{"formula": "vacant O site near the boundary between non-crystalline La2O3 and non-crystalline HfO2", "case": "3.2 Å into the amorphous HfO2 from interface 2, at a site bonded to 3 Hf", "xc": "HSE06", "remark": "one site in one model; a metastable level; this method missed its lab check; includes rebonding", "vertical level above valence band of amorphous La2O3 (charge +1 to 0) [eV]": 4.44, "relaxation energy after the vertical transition (charge +1 to 0) [eV]": 0.99, "vertical level above valence band of amorphous La2O3 (charge 0 to +1) [eV]": 2.37, "relaxation energy after the vertical transition (charge 0 to +1) [eV]": 1.08, "mass-weighted displacement ΔQ between the charge states (+1/0) [amu^½ Å]": 14.6}
{"formula": "vacant O site near the boundary between non-crystalline La2O3 and non-crystalline SiO2", "case": "4.1 Å into the amorphous La2O3 from interface 1, at a site bonded to 4 La", "xc": "HSE06", "remark": "one site in one model; a nearby site is lower; a lower state of another sort isn't counted; a lower structure may be missing; this method missed its lab check; includes rebonding", "vertical level above valence band of amorphous La2O3 (charge +2 to +1) [eV]": 4.70, "relaxation energy after the vertical transition (charge +2 to +1) [eV]": 1.43, "vertical level above valence band of amorphous La2O3 (charge +1 to +2) [eV]": 2.58, "relaxation energy after the vertical transition (charge +1 to +2) [eV]": 0.70, "mass-weighted displacement ΔQ between the charge states (+2/+1) [amu^½ Å]": 16.6}